First-principles data

Calculations on the (010) surface of La3In2Ga2 (C2/m) (4.1 Å film) with DFT-PBEsol yield a work function φ of 2.7 eV.

Calculations on the (110) cubic ScZrRu2 surface (Fm-3m, No. 225) (9.0 Å thick film) with WC yield an electronic DOS in a window of about ±0.2 eV centered on the Fermi energy of 0.929 states/eV per atom.